chalcopyrite CdGeP2 in I-42d, under biaxial strain of -2% in the (110) plane by MACE-MPA-0 (machine-learned potential) => energy relative to the unstrained cell 5.854 meV/atom, mean in-plane stress, positive in tension -2.025 GPa